Simulation summary

the Ir(110)/wz-AlN(0001)/Ir(110) heterostructure under short-circuit conditions (8 cation layers thick, fcc Ir strained to match the film, abrupt interfaces, single domain, layers numbered along the polarization direction) was studied in r²SCAN+rVV10 (remark: not checked against measurements), where its average cation Bader charge in cation layer 7 equals 2.40 e and its average cation Bader charge in cation layer 8 equals 2.33 e.

a tetragonal PbTiO<sub>3</sub>(001) thin film (space group P4mm) with platinum (001) top and bottom electrodes shorted together (17 cation planes thick, ending in TiO2, fcc Pt strained to fit the film, abrupt single-domain model, with Zr in place of all the outermost cations at its top interface, polarized away from the top interface, planes counted from the interface that the polarization points away from) was studied in r²SCAN+rVV10 (remark: not checked against measurements), where its average cation Bader charge in cation layer 7 equals 2.29 e, its average cation Bader charge in cation layer 8 equals 1.43 e, its average cation Bader charge in cation layer 9 equals 2.29 e, its average cation Bader charge in cation layer 10 equals 1.43 e, its average cation Bader charge in cation layer 11 equals 2.29 e and its average cation Bader charge in cation layer 12 equals 1.43 e.

Within r²SCAN+rVV10, the Pt(111)/wz-Al<sub>0.67</sub>Sc<sub>0.33</sub>N(0001)/Pt(111) heterostructure under short-circuit conditions (8 cation planes thick, ordered alloy with zigzag chains of the rarer cation, fcc Pt strained to fit the film, abrupt single-domain model, with Si in place of all the outermost cations at its top interface, polarized away from the top interface, planes counted from the interface that the polarization points away from) (remark: not checked against measurements) is found to have an average cation Bader charge in cation layer 7 of 2.23 e and an average cation Bader charge in cation layer 8 of 2.18 e.

the TaC/Al<sub>0.75</sub>Sc<sub>0.25</sub>N/TaC stack in short circuit ((0001)-oriented wurtzite film, Ta-terminated (111) electrodes) (8 cation monolayers, alloy ordered with zigzag chains of the minor cation, misfit taken up by straining the rocksalt TaC, atomically abrupt interfaces, no domain walls, numbering starts at the interface with negative polarization charge) was studied in r²SCAN+rVV10 (remark: not checked against measurements), where its average cation Bader charge in cation layer 7 equals 2.26 e and its average cation Bader charge in cation layer 8 equals 1.73 e.

Within r²SCAN+rVV10, a shorted capacitor of polar (Pca21) Hf0.5Zr0.5O2 (001) between Si-ended MoSi2(001) electrodes (8 cation planes thick, ordered alloy, tetragonal MoSi2 strained to fit the film, abrupt single-domain model, polarization counted from cubic fluorite, polarized from bottom to top, with one O moved from the film's outermost layer into the electrode at the bottom interface, one per 53 Å², neutral cell, planes counted from the interface that the polarization points away from) (remark: not checked against measurements) is found to have an average cation Bader charge in cation layer 7 of 2.66 e and an average cation Bader charge in cation layer 8 of 2.39 e.

a P4mm KNbO<sub>3</sub>(001) slab between two SrO-terminated SrVO<sub>3</sub>(001) electrodes held at the same potential (17 cation planes thick, ending in NbO2, cubic perovskite SrVO3 strained to fit the film, abrupt single-domain model, planes counted from the interface that the polarization points away from) was studied in r²SCAN+rVV10 (remark: not checked against measurements), where its average cation Bader charge in cation layer 7 equals 2.85 e, its average cation Bader charge in cation layer 8 equals 0.83 e, its average cation Bader charge in cation layer 9 equals 2.85 e, its average cation Bader charge in cation layer 10 equals 0.83 e, its average cation Bader charge in cation layer 11 equals 2.84 e and its average cation Bader charge in cation layer 12 equals 0.83 e.

Within r²SCAN+rVV10, the short-circuited W(110)/Pca2_1-Hf<sub>0.5</sub>Zr<sub>0.5</sub>O<sub>2</sub>(001)/W(110) heterostructure (8 cation planes thick, ordered alloy, bcc W strained to fit the film, abrupt single-domain model, polarization counted from cubic fluorite, with 1/2 F added for each outermost cation at its top interface, polarized away from the top interface, planes counted from the interface that the polarization points away from) (remark: not checked against measurements) is found to have an average cation Bader charge in cation layer 7 of 2.66 e and an average cation Bader charge in cation layer 8 of 2.28 e.

a shorted capacitor of wurtzite Al0.67Sc0.33N (0001) between Re(0001) electrodes (8 cation planes thick, ordered alloy with zigzag chains of the rarer cation, hcp Re strained to fit the film, abrupt single-domain model, planes counted from the interface that the polarization points away from) was studied in r²SCAN+rVV10 (remark: not checked against measurements), where its average cation Bader charge in cation layer 7 equals 2.22 e and its average cation Bader charge in cation layer 8 equals 2.12 e.